Interstitial P in CoSi (space group P213) was studied in RPBE (remark: not checked against measurements; a host atom left its site as it relaxed; may not be converged with the cell's size), where its relative formation energy of P (most stable site = 0) under extreme Co-rich conditions, at which a native defect forms at no energy cost equals 6.55 eV, its relative formation energy of P (most stable site = 0) under extreme Si-rich conditions, at which a native defect forms at no energy cost equals 4.83 eV and its relative formation energy of P (most stable site = 0) at chemical potentials midway between the two limits equals 5.69 eV.